Computed values

europium iridium germanide EuIr₂Ge₂ (I4/mmm), at the lattice parameters of CaIr₂Ge₂ by PBEsol => electronic DOS in a window of about ±0.2 eV centered on the Fermi energy 0.909 states/eV per atom, degree of spin polarisation around EF 63.72 %, highest spin magnetic moment among all atomic sites 6.700 Bohr magnetons
InGaAl₄P₂Sb₄ (Cm) by rev-vdW-DF2 => average volume per atom 27.6 Å^3/atom